crystal	symmetry	functional	energy of mixing from Cu2ZnSiSe4 and Ag2ZnSiSe4 in the I-42m structure [meV/atom]
CuAgZnSiSe4	I-4	LDA	5.626